HSE gives Si on La's site in hexagonal La2O3 (P-3m1) (charge 0, spin 1/2, about Cs symmetry, nucleus: La with 7 O at 2.33 to 2.76 Å, 3.86 Å from the atom with the most spin, mean of 2 alike) (remark: hardly checked against measurements for such a metal; this charge is never the stable one; probably depends on the cell's size; the orbital term is left out, and may be large; the isotropic part lacks core polarization) an isotropic hyperfine constant a_iso of ¹³⁹La of 23.7 MHz and a ¹³⁹La dipolar hyperfine term A_dip (A∥ = A_iso + 2A_dip) of -0.38 MHz.